{"compound": "I6PoRb2", "space_group": "I4/m", "method": "r²SCAN", "theoretical band gap [eV]": 2.16}